Q: What does SCAN give for LaSnPb2 [P4/mmm, No. 123]?
A: The energy of mixing from LaPb3 and LaSn3 in the Pm-3m structure is 8.054 meV/atom.